Computed values

Crystal & Symmetry & Case & Functional & Result \\
\hline
PtAg & Pmmn & lead substitutional on silver, 1 out of 16 & LDA (VWN) & density of states within about 0.4 eV of the Fermi energy 0.464 states/eV per atom \\
TiRuFeAl & F-43m & (110) surface, 8.4 Å film & PBEsol & electron work function 4.68 eV \\